First-principles data

When the O(B) defect in tetragonal B₄Ir₄Y [P4₂/n] (site fraction 1/16) is calculated with HSE06, the density of states within about 0.4 eV of the Fermi level is 0.268 states/eV per atom. We ran r2SCAN on tetragonal Cu₂FePt [I4̄m2] and found that its density of states within about 0.4 eV of the Fermi level is 0.558 states/eV per atom, its spin polarisation near the Fermi level is -55.75 % and its largest spin moment on one atom is 3.341 μB. When the Pt(Sn)⁰ defect in tetragonal Pt₆SnTi [P4/mmm] (supercell size: 32 atoms) is calculated with HSE06, the density of states within about 0.4 eV of the Fermi level is 0.429 states/eV per atom. We ran PBEsol on monoclinic CO₃Zr₈ [C2/m] and found that its density of states within about 0.4 eV of the Fermi level is 0.687 states/eV per atom. We ran r2SCAN on the Zr(Ca) defect in tetragonal CaPd₆Y [P4/mmm] (site fraction 1/4) and found that its density of states within about 0.4 eV of the Fermi level is 0.631 states/eV per atom. When tetragonal LaRh₄Si₄Y [P4/mmm] is calculated with HSE12s, the density of states within about 0.4 eV of the Fermi level is 0.325 states/eV per atom. We ran OFR2 on trigonal HfN₆NbZr₄ [P3m1] and found that its density of states within about 0.4 eV of the Fermi level is 0.347 states/eV per atom. We ran rVV10 on the Zr(Nb)⁰ defect in monoclinic HfNb₂S₈Zr [C2/m] (supercell size: 24 atoms) and found that its density of states within about 0.4 eV of the Fermi level is 0.366 states/eV per atom. When the Mn(Pd) defect in cubic palladium diselenide (PdSe₂) [Pa3̄] (site fraction 1/8) is calculated with WC, the density of states within about 0.4 eV of the Fermi level is 0.591 states/eV per atom. When the V(Al)⁰ defect in monoclinic AlSbSe₄ [C2/m] (supercell size: 36 atoms) is calculated with rVV10 (remark: doubtful: it relaxed to a cell whose proportions differ from the given one's by over 8%), the density of states within about 0.4 eV of the Fermi level is 0.513 states/eV per atom. When the Sc(Ba) defect in trigonal barium disilicide [P3̄m1] (25% Sc-doped) is calculated with LDA, the density of states within about 0.4 eV of the Fermi level is 0.336 states/eV per atom. When the Nb(Ta) defect (site 2 of 2) in trigonal HfN₄TaTi₂ [P3m1] (25% Nb-doped) is calculated with AM05, the density of states within about 0.4 eV of the Fermi level is 0.368 states/eV per atom.